Calculated properties

Crystal, Case, Method, Remark, Result
"MoOCl4 on the Si(100)-(2×1):H surface, one H on every dimer atom", "adsorbed as the whole molecule, 0.85 per square nanometre", r2SCAN+rVV10, "partly dissociated, with a bond stretched by over 18%; at best metastable, as a reacted form is lower in r2SCAN+rVV10; a bond of the surface opens", minimum Cl-Si distance between adsorbate Cl and surface Si 2.15 Å; minimum O-Si distance between adsorbate O and surface Si 1.67 Å; largest adsorption-induced change in Mo-Cl bond length 0.447 Å; largest adsorption-induced change in Mo-O bond length 0.244 Å
atomic Cl adsorbed on amorphous Si3N4 with 4.3 F and 4.3 NH per nm², coverage of 0.86 × 10¹⁴ cm⁻², r2SCAN+rVV10, "one small patch, and a learned potential made the glass; the surface is metastable, as it has a lower form; a bond of the surface opens", minimum Cl-Si distance between adsorbate Cl and surface Si 2.04 Å
SiCl4 adsorbed on bare 4H-SiC(11-20), "adsorbed as the whole molecule, 0.93 per square nanometre", r2SCAN+rVV10, "at best metastable, as a reacted form is lower in r2SCAN+rVV10", minimum Cl-Si distance between adsorbate Cl and surface Si 2.60 Å; largest adsorption-induced change in Si-Cl bond length 0.046 Å
adsorbed Cl atom on the Si-terminated CoSi2(111) surface precovered with 10.8 O atoms/nm², in-plane cell area 1.12 nm², rev-vdW-DF2, the surface itself rearranges; the layer rearranges into a lower form than its reference; the layer has a lower arrangement that the search missed; may include a further rebuilding of the surface, nearest surface Si distance from adsorbate Cl 2.08 Å
"atomic Cl adsorbed on bare Si0.5Ge0.5(100), with buckled dimers (p(2×2))", coverage of 0.82 × 10¹⁴ cm⁻², r2SCAN+rVV10, one random arrangement of the alloy, minimum Cl-Si distance between adsorbate Cl and surface Si 2.08 Å
SiH3Cl_ad on the Si termination of tetragonal MoSi2(112) already bearing O adatoms at an areal density of 12.1 nm⁻², in-plane cell area 1.24 nm², rev-vdW-DF2, the surface itself rearranges; the layer has a lower arrangement that the search missed; may include a further rebuilding of the surface, nearest surface Si distance from adsorbate Cl 2.52 Å; Si-H bond length of the adsorbed species 1.48 Å; Si-Cl bond length of the adsorbed species 2.14 Å
CH3Cl adsorbed on Si-terminated PtSi(011) (axes b < a < c), -, rev-vdW-DF2, -, nearest surface Si distance from adsorbate Cl 2.60 Å; longest C–H bond in the adsorbed species 1.10 Å; C-Cl bond length of the adsorbed species 1.81 Å
atomic Cl adsorbed on Si-terminated MnP-type RhSi(011) (axes b < a < c), -, rev-vdW-DF2, -, nearest surface Si distance from adsorbate Cl 2.10 Å